formula, symmetry, theory, remark, ΔE_mix vs. Pa-3 BeO2 and Pa-3 BeSe2 [meV per atom]
rhombohedral Be4SeO7, R3, MS2, doubtful: it includes the strain energy of another functional's geometry, 107.2